Formula, Space group, Case, Method, Remark, Largest spin moment on one atom [μB]
L12 Pd₃Mn(111) slab, Pm-3m, film thickness 6.7 Å, r²SCAN, -, 4.264
rhombohedral CrSrF₆(11-20) slab, R-3m, film thickness 7.1 Å, r²SCAN, -, 1.942
VBr2, P-3m1, -, r²SCAN+D3(BJ), not the ground state, 2.719
rhombohedral FeRb₂Se₂O₆, R-3m, -, r²SCAN+rVV10, -, 3.598
monoclinic SnTa₂O₆, C2/c, "substitutional chromium on the tantalum site (Cr_Ta), sublattice concentration 1/8", PBEsol, "doubtful: differences from other cells or methods may come from unequal k-meshes, smearings or other settings", 0.895
monoclinic Ni₄Ba₁₂SiO₁₅, C2, -, r²SCAN, -, 1.412
triclinic V₂NiF₁₂, P-1, "neutral vanadium vacancy defect (Va_V), periodic cell with 45 atoms", r²SCAN, -, 2.060
monoclinic ZrMnS₃(001) slab, P2₁/m, film thickness 14.4 Å, r²SCAN, -, 4.433